{"compound": "Y2Cu3Ga", "space_group": "Fmmm", "method": "r²SCAN", "electrons per atom (filled shells, Y 4d)": 2.1, "band centre from the Fermi level (filled shells, Y 4d) [eV]": -2.26, "electrons per atom (filled shells, Cu 3d)": 9.7, "band centre from the Fermi level (filled shells, Cu 3d) [eV]": -3.18, "electrons per atom (filled shells, Ga 4s)": 1.3, "band centre from the Fermi level (filled shells, Ga 4s) [eV]": -6.57}
{"compound": "La3Ni7Ru2", "space_group": "R-3m", "method": "r²SCAN", "electrons per atom (filled shells, Ru 4d)": 7.3, "band centre from the Fermi level (filled shells, Ru 4d) [eV]": -2.67}
{"compound": "C5H8NO8PSr2", "space_group": "P-1", "method": "r2SCAN+rVV10", "electrons per atom (filled shells, C 2p)": 2.5, "band centre from the valence band top (filled shells, C 2p) [eV]": -5.43, "electrons per atom (filled shells, P 3p)": 1.2, "band centre from the valence band top (filled shells, P 3p) [eV]": -5.13, "electrons per atom (filled shells, O 2p)": 4.9, "band centre from the valence band top (filled shells, O 2p) [eV]": -3.09}
{"compound": "Hf5Rh3", "space_group": "P4/mmm", "method": "r²SCAN", "electrons per atom (filled shells, Hf 5d)": 3.0, "band centre from the Fermi level (filled shells, Hf 5d) [eV]": -2.27, "electrons per atom (filled shells, Rh 4d)": 8.3, "band centre from the Fermi level (filled shells, Rh 4d) [eV]": -3.26}
{"compound": "NaYbAs2O7", "space_group": "C2", "method": "r²SCAN", "electrons per atom (filled shells, Yb 5d)": 1.2, "band centre from the valence band top (filled shells, Yb 5d) [eV]": -3.23, "electrons per atom (filled shells, Yb 4f)": 13, "band centre from the valence band top (filled shells, Yb 4f) [eV]": -1.25, "electrons per atom (filled shells, As 4s)": 0.5, "band centre from the valence band top (filled shells, As 4s) [eV]": -8.78}
{"compound": "Pd14AgTe", "space_group": "Amm2", "method": "r²SCAN", "electrons per atom (filled shells, Pd 4d)": 9.3, "band centre from the Fermi level (filled shells, Pd 4d) [eV]": -2.41, "electrons per atom (filled shells, Ag 4d)": 9.8, "band centre from the Fermi level (filled shells, Ag 4d) [eV]": -4.56, "electrons per atom (filled shells, Te 5s)": 1.7, "band centre from the Fermi level (filled shells, Te 5s) [eV]": -12.67}
{"compound": "TlInBr4", "space_group": "P2/c", "method": "r2SCAN+rVV10", "electrons per atom (filled shells, Tl 6s)": 2.0, "band centre from the valence band top (filled shells, Tl 6s) [eV]": -2.98, "electrons per atom (filled shells, Tl 6p)": 0.8, "electrons per atom (filled shells, In 5s)": 0.9, "band centre from the valence band top (filled shells, In 5s) [eV]": -5.84, "electrons per atom (filled shells, In 5p)": 1.4}
{"compound": "MgTiWO6", "space_group": "P-31c", "method": "r²SCAN", "electrons per atom (filled shells, Ti 3d)": 1.9, "band centre from the valence band top (filled shells, Ti 3d) [eV]": -3.16, "electrons per atom (filled shells, W 5d)": 3.0, "band centre from the valence band top (filled shells, W 5d) [eV]": -4.32, "electrons per atom (filled shells, O 2p)": 4.9, "band centre from the valence band top (filled shells, O 2p) [eV]": -2.34}
{"compound": "CaV2(PO4)3", "space_group": "C2", "method": "r2SCAN+U", "electrons per atom (filled shells, V 3d)": 3.0, "band centre from the valence band top (filled shells, V 3d) [eV]": -3.35, "electrons per atom (filled shells, P 3p)": 1.0, "band centre from the valence band top (filled shells, P 3p) [eV]": -6.73, "electrons per atom (filled shells, O 2p)": 5.0, "band centre from the valence band top (filled shells, O 2p) [eV]": -4.51}
{"compound": "P", "space_group": "Pm", "method": "r2SCAN+rVV10", "electrons per atom (filled shells, P 3p)": 3.3, "band centre from the valence band top (filled shells, P 3p) [eV]": -4.24}
{"compound": "SmYb4O(BO3)3", "space_group": "Cm", "method": "r²SCAN", "electrons per atom (filled shells, Sm 5d)": 1.2, "band centre from the valence band top (filled shells, Sm 5d) [eV]": -6.98, "electrons per atom (filled shells, Yb 5d)": 0.9, "band centre from the valence band top (filled shells, Yb 5d) [eV]": -7.31, "electrons per atom (filled shells, Yb 4f)": 13.8, "band centre from the valence band top (filled shells, Yb 4f) [eV]": -0.16}
{"compound": "K2HoWO4(PO4)", "space_group": "Ibca", "method": "r²SCAN", "electrons per atom (filled shells, P 3p)": 1.0, "band centre from the valence band top (filled shells, P 3p) [eV]": -4.57, "electrons per atom (filled shells, O 2p)": 4.9, "band centre from the valence band top (filled shells, O 2p) [eV]": -2.10}
{"compound": "TiTaGe2Sb2", "space_group": "P4mm", "method": "r²SCAN", "electrons per atom (filled shells, Ge 4p)": 2.8, "band centre from the Fermi level (filled shells, Ge 4p) [eV]": -3.92, "electrons per atom (filled shells, Sb 5s)": 1.6, "band centre from the Fermi level (filled shells, Sb 5s) [eV]": -9.61, "electrons per atom (filled shells, Sb 5p)": 3.4, "band centre from the Fermi level (filled shells, Sb 5p) [eV]": -3.39}
{"compound": "NiSnO3", "space_group": "R3c", "method": "r2SCAN+U", "electrons per atom (filled shells, O 2p)": 5.1, "band centre from the valence band top (filled shells, O 2p) [eV]": -2.91}
{"compound": "La2MnIr4Ga3", "space_group": "P-4m2", "method": "r²SCAN", "electrons per atom (filled shells, Ir 5d)": 8.1, "band centre from the Fermi level (filled shells, Ir 5d) [eV]": -2.62, "electrons per atom (filled shells, Ga 4s)": 1.2, "band centre from the Fermi level (filled shells, Ga 4s) [eV]": -7.15, "electrons per atom (filled shells, Ga 4p)": 2.2, "band centre from the Fermi level (filled shells, Ga 4p) [eV]": -3.35}
{"compound": "SrMnI4", "space_group": "C2/m", "method": "r2SCAN+U+rVV10", "electrons per atom (filled shells, Mn 3d)": 5.3, "band centre from the valence band top (filled shells, Mn 3d) [eV]": -3.74, "electrons per atom (filled shells, I 5p)": 5.6, "band centre from the valence band top (filled shells, I 5p) [eV]": -1.45}
{"compound": "Ba2MgTe3O12", "space_group": "R-3m", "method": "r²SCAN", "electrons per atom (filled shells, Ba 5p)": 6.0, "band centre from the valence band top (filled shells, Ba 5p) [eV]": -11.58, "electrons per atom (filled shells, Te 5s)": 0.7, "band centre from the valence band top (filled shells, Te 5s) [eV]": -9.60, "electrons per atom (filled shells, Te 5p)": 1.3, "band centre from the valence band top (filled shells, Te 5p) [eV]": -5.66}
{"compound": "YHf2Cu4Si4", "space_group": "Immm", "method": "r²SCAN", "electrons per atom (filled shells, Si 3p)": 3.2, "band centre from the Fermi level (filled shells, Si 3p) [eV]": -4.01}
{"compound": "Ti2Pd4Cu3", "space_group": "C2/m", "method": "r²SCAN", "electrons per atom (filled shells, Ti 3d)": 2.8, "band centre from the Fermi level (filled shells, Ti 3d) [eV]": -2.32, "electrons per atom (filled shells, Pd 4d)": 9.3, "band centre from the Fermi level (filled shells, Pd 4d) [eV]": -3.56, "electrons per atom (filled shells, Cu 3d)": 9.7, "band centre from the Fermi level (filled shells, Cu 3d) [eV]": -2.86}
{"compound": "RbK2In3I6", "space_group": "C2/m", "method": "r2SCAN+rVV10", "electrons per atom (filled shells, In 5p)": 0.9, "electrons per atom (filled shells, I 5p)": 5.5, "band centre from the valence band top (filled shells, I 5p) [eV]": -1.79}
{"compound": "La5MgZn6", "space_group": "Immm", "method": "r²SCAN", "electrons per atom (filled shells, La 5d)": 2.8, "band centre from the Fermi level (filled shells, La 5d) [eV]": -1.61, "electrons per atom (filled shells, La 4f)": 0.2, "band centre from the Fermi level (filled shells, La 4f) [eV]": -0.93, "electrons per atom (filled shells, Zn 3d)": 9.9, "band centre from the Fermi level (filled shells, Zn 3d) [eV]": -7.18}
{"compound": "YMg2Ir", "space_group": "Cmcm", "method": "r²SCAN", "electrons per atom (filled shells, Y 4d)": 2.3, "band centre from the Fermi level (filled shells, Y 4d) [eV]": -2.20, "electrons per atom (filled shells, Ir 5d)": 8.5, "band centre from the Fermi level (filled shells, Ir 5d) [eV]": -2.46}
{"compound": "Na2Hf2ZrS6", "space_group": "C2/m", "method": "r²SCAN", "electrons per atom (filled shells, Hf 5d)": 2.8, "electrons per atom (filled shells, Zr 4d)": 2.8, "electrons per atom (filled shells, S 3p)": 4.7, "band centre from the Fermi level (filled shells, S 3p) [eV]": -4.44}
{"compound": "PuAgCd", "space_group": "P-6m2", "method": "r²SCAN", "electrons per atom (filled shells, Pu 6d)": 2.9, "band centre from the Fermi level (filled shells, Pu 6d) [eV]": -2.26, "electrons per atom (filled shells, Pu 5f)": 5.5, "band centre from the Fermi level (filled shells, Pu 5f) [eV]": -1.10, "electrons per atom (filled shells, Ag 4d)": 9.8, "band centre from the Fermi level (filled shells, Ag 4d) [eV]": -4.91}
{"compound": "Ba2TeO5", "space_group": "C2", "method": "r²SCAN", "electrons per atom (filled shells, Ba 5p)": 5.9, "band centre from the valence band top (filled shells, Ba 5p) [eV]": -10.55, "electrons per atom (filled shells, Te 5s)": 0.7, "band centre from the valence band top (filled shells, Te 5s) [eV]": -8.33, "electrons per atom (filled shells, Te 5p)": 1.3, "band centre from the valence band top (filled shells, Te 5p) [eV]": -4.40}
{"compound": "neptunium sesquicarbide", "space_group": "I-43d", "method": "r²SCAN", "electrons per atom (filled shells, Np 6d)": 2.2, "band centre from the Fermi level (filled shells, Np 6d) [eV]": -3.59, "electrons per atom (filled shells, Np 5f)": 4.0, "band centre from the Fermi level (filled shells, Np 5f) [eV]": -0.94, "electrons per atom (filled shells, C 2p)": 2.9, "band centre from the Fermi level (filled shells, C 2p) [eV]": -4.28}
{"compound": "MgMo2O2(PO4)2", "space_group": "P1", "method": "r2SCAN+U", "electrons per atom (filled shells, Mo 4d)": 3.8, "band centre from the valence band top (filled shells, Mo 4d) [eV]": -4.06, "electrons per atom (filled shells, P 3p)": 1.0, "band centre from the valence band top (filled shells, P 3p) [eV]": -7.06, "electrons per atom (filled shells, O 2p)": 5.0, "band centre from the valence band top (filled shells, O 2p) [eV]": -4.72}
{"compound": "La4CoPd3", "space_group": "Pmm2", "method": "r²SCAN", "electrons per atom (filled shells, La 5d)": 2.2, "band centre from the Fermi level (filled shells, La 5d) [eV]": -2.01, "electrons per atom (filled shells, La 4f)": 0.2, "band centre from the Fermi level (filled shells, La 4f) [eV]": -1.93, "electrons per atom (filled shells, Co 3d)": 7.8, "band centre from the Fermi level (filled shells, Co 3d) [eV]": -1.68}
{"compound": "La2V2N5", "space_group": "C2/m", "method": "r²SCAN", "electrons per atom (filled shells, La 5d)": 1.3, "band centre from the Fermi level (filled shells, La 5d) [eV]": -3.99, "electrons per atom (filled shells, La 4f)": 0.2, "band centre from the Fermi level (filled shells, La 4f) [eV]": -2.88, "electrons per atom (filled shells, V 3d)": 3.2, "band centre from the Fermi level (filled shells, V 3d) [eV]": -4.26}
{"compound": "Y2Ni5Si4", "space_group": "Fmmm", "method": "r²SCAN", "electrons per atom (filled shells, Y 4d)": 2.2, "band centre from the Fermi level (filled shells, Y 4d) [eV]": -2.72, "electrons per atom (filled shells, Ni 3d)": 8.9, "band centre from the Fermi level (filled shells, Ni 3d) [eV]": -2.46, "electrons per atom (filled shells, Si 3p)": 3.1, "band centre from the Fermi level (filled shells, Si 3p) [eV]": -3.94}
{"compound": "Cd2Fe3O8", "space_group": "C2", "method": "r2SCAN+U", "electrons per atom (filled shells, Cd 4d)": 9.9, "band centre from the valence band top (filled shells, Cd 4d) [eV]": -6.79, "electrons per atom (filled shells, Fe 3d)": 5.6, "band centre from the valence band top (filled shells, Fe 3d) [eV]": -5.80, "electrons per atom (filled shells, O 2p)": 5.0, "band centre from the valence band top (filled shells, O 2p) [eV]": -3.01}
{"compound": "Ba2Cu3O4Br2", "space_group": "I4/mmm", "method": "r2SCAN+U", "electrons per atom (filled shells, Ba 5p)": 5.9, "band centre from the valence band top (filled shells, Ba 5p) [eV]": -12.07, "electrons per atom (filled shells, Cu 3d)": 9.2, "band centre from the valence band top (filled shells, Cu 3d) [eV]": -4.28, "electrons per atom (filled shells, O 2p)": 5.2, "band centre from the valence band top (filled shells, O 2p) [eV]": -3.24}